adsorbed Mo(CO)₆ on β-Ga₂O₃(010) after fluorination to 2.9 terminal plus 8.7 bridging F per nm², adsorbed as the whole molecule, 0.73 per square nanometre by r²SCAN+rVV10 (remark: the surface is metastable, as it has a lower form) → shortest interfacial O-Ga bond, adsorbate O to substrate Ga 2.36 Å, largest Δr(Mo–C) upon adsorption -0.053 Å, largest Δr(C–O) upon adsorption 0.015 Å
atomic O adsorbed on GaN(10-10), with one F on each top Ga and one H on each top N, coverage 1.01 per nm² by r²SCAN+rVV10 (remark: a bond of the surface opens) → shortest interfacial O-Ga bond, adsorbate O to substrate Ga 1.80 Å, shortest interfacial O-N bond, adsorbate O to substrate N 1.43 Å